{"compound": "HfTa4Mo", "space_group": "C2/m", "method": "r2SCAN", "magnitude of the Mo quadrupole coupling constant [MHz]": 1.78, "highest ν_NQR(Mo) [MHz]": 0.534}